MgCu6Al in P-6m2, Zn substituting for Al, 1 in 6 / PBEsol / substitutional energy: 0.58 eV